{"formula": "Bi2CuScSe5", "sg": "Cmc2_1, No. 36", "xc": "r2SCAN + spin-orbit coupling", "valence-band spin-splitting energy [meV]": 2, "linear spin-splitting coefficient for holes [eV Å]": 0.07, "CB spin splitting [meV]": 42, "CB spin-splitting coefficient α [eV Å]": 0.74}
{"formula": "NaTl2Rh3F12", "sg": "R-3m", "xc": "r2SCAN + spin-orbit coupling", "valence-band spin-splitting energy [meV]": 0.00, "linear spin-splitting coefficient for holes [eV Å]": 0.00, "CB spin splitting [meV]": 0.00, "CB spin-splitting coefficient α [eV Å]": 0.00}
{"formula": "K2BaNb2O7", "sg": "I4/mmm, No. 139", "xc": "r2SCAN + spin-orbit coupling", "valence-band spin-splitting energy [meV]": 0.00, "linear spin-splitting coefficient for holes [eV Å]": 0.00, "CB spin splitting [meV]": 0.00, "CB spin-splitting coefficient α [eV Å]": 0.00}
{"formula": "NaHfO(PO4)", "sg": "C2/c, No. 15", "xc": "r2SCAN + spin-orbit coupling", "valence-band spin-splitting energy [meV]": 0.00, "linear spin-splitting coefficient for holes [eV Å]": 0.00, "CB spin splitting [meV]": 0.00, "CB spin-splitting coefficient α [eV Å]": 0.00}
{"formula": "Zr3SiO8", "sg": "I-42m", "xc": "r2SCAN + spin-orbit coupling", "valence-band spin-splitting energy [meV]": 0.00, "CB spin splitting [meV]": 0.00}
{"formula": "Rb4CuAgAs2", "sg": "C2/m, No. 12", "xc": "r2SCAN + spin-orbit coupling", "valence-band spin-splitting energy [meV]": 0.00, "linear spin-splitting coefficient for holes [eV Å]": 0.00, "CB spin splitting [meV]": 0.00, "CB spin-splitting coefficient α [eV Å]": 0.00}
{"formula": "Ag2CdGeS4", "sg": "Pna2_1, No. 33", "xc": "r2SCAN + spin-orbit coupling", "valence-band spin-splitting energy [meV]": 0.00, "CB spin splitting [meV]": 0.00}
{"formula": "RbMgPO4", "sg": "Pnma, No. 62", "xc": "r2SCAN + spin-orbit coupling", "valence-band spin-splitting energy [meV]": 0.00, "linear spin-splitting coefficient for holes [eV Å]": 0.00, "CB spin splitting [meV]": 0.00, "CB spin-splitting coefficient α [eV Å]": 0.00}
{"formula": "Rb4OIBr", "sg": "Cmcm, No. 63", "xc": "r2SCAN + spin-orbit coupling", "valence-band spin-splitting energy [meV]": 0.00, "linear spin-splitting coefficient for holes [eV Å]": 0.00, "CB spin splitting [meV]": 0.00, "CB spin-splitting coefficient α [eV Å]": 0.00}
{"formula": "TlAtO3", "sg": "R3m, No. 160", "xc": "r2SCAN + spin-orbit coupling", "valence-band spin-splitting energy [meV]": 650, "linear spin-splitting coefficient for holes [eV Å]": 2.3, "CB spin splitting [meV]": 1000, "CB spin-splitting coefficient α [eV Å]": 4.0}
{"formula": "C7H4Ag2O6S", "sg": "P-1, No. 2", "xc": "r2SCAN + spin-orbit coupling", "valence-band spin-splitting energy [meV]": 0.00, "linear spin-splitting coefficient for holes [eV Å]": 0.00, "CB spin splitting [meV]": 0.00, "CB spin-splitting coefficient α [eV Å]": 0.00}
{"formula": "C10H10Cl2N2O2", "sg": "P21", "xc": "r2SCAN + spin-orbit coupling", "valence-band spin-splitting energy [meV]": 0.00, "CB spin splitting [meV]": 0.00}